Simulation summary

r2SCAN+rVV10 gives the etch step (*Si)3Si(CH3) + HF(g) + H2O(g) → (*Si)2SiF(CH3) + *SiH + H2O(g) (HF breaking the Si-Si back bond, with H2O as the proton's relay) on (111)-oriented Si with 100% of its top-layer atoms carrying one CH3 apiece (1.15 nm² cell) (remark: its k-points omit Γ, so the gap may be too wide) a highest occupied level of the slab (before the step, relative to vacuum) of -4.09 eV, a lowest unoccupied level of the slab (before the step, relative to vacuum) of -2.71 eV and a highest occupied level of the slab (after the step, with any gaseous product gone, relative to vacuum) of -4.23 eV.
r2SCAN ΔSCF on r2SCAN+rVV10 geometries predicts that a C atom (bonded to 3 H and N; one of 6 alike) of intact adsorbed ZrCp(NMe2)3 on pristine TiN(100) (coverage 0.86 per nm²) (remark: not checked against measurements) has a core-level C 1s binding-energy shift (relative to C bonded to 3 H and N in gaseous ZrCp(NMe2)3, after adding the adsorbate-free surface's work function) of -1.95 eV, an initial-state part of the C 1s shift (relative to C bonded to 3 H and N in gaseous ZrCp(NMe2)3, after adding the adsorbate-free surface's work function) of 0.33 eV and a final-state (screening) part of the C 1s shift (relative to C bonded to 3 H and N in gaseous ZrCp(NMe2)3, after adding the adsorbate-free surface's work function) of -2.28 eV.